Calculations on K3YbSi2O7 in P63/mcm with r2SCAN yield a mean Bader charge (K) of 0.85 e, a mean Bader charge (Yb) of 2.23 e, a mean Bader charge (Si) of 3.31 e and a mean Bader charge (O) of -1.63 e.
With r2SCAN+rVV10, we obtain for Mn2Te3 in C2/m a mean Bader charge (Mn) of 0.94 e and a mean Bader charge (Te) of -0.63 e.
Calculations on AcSr2NaS4 in #10 with r2SCAN+rVV10 yield a mean Bader charge (Na) of 0.87 e, a mean Bader charge (Sr) of 1.52 e, a mean Bader charge (Ac) of 2.05 e and a mean Bader charge (S) of -1.49 e.
With r2SCAN+U, we obtain for V3Zn2MgO8 in #12 a mean Bader charge (Mg) of 1.75 e, a mean Bader charge (Zn) of 1.35 e, a mean Bader charge (V) of 2.03 e and a mean Bader charge (O) of -1.32 e.
With r2SCAN, we obtain for Ni3Co13 in #38 a mean Bader charge (Co) of 0.04 e and a mean Bader charge (Ni) of -0.16 e.
With r2SCAN, we obtain for SnMn2S4 in #65 a mean Bader charge (Mn) of 1.29 e, a mean Bader charge (Sn) of 1.71 e and a mean Bader charge (S) of -1.07 e.
With r2SCAN, we obtain for Nb4Pt5Sn5 in I-4 a mean Bader charge (Nb) of 1.45 e, a mean Bader charge (Pt) of -1.63 e and a mean Bader charge (Sn) of 0.47 e.
Calculations on Mn2GaC in R3m with r2SCAN yield a mean Bader charge (Mn) of 0.80 e, a mean Bader charge (Ga) of -0.24 e and a mean Bader charge (C) of -1.36 e.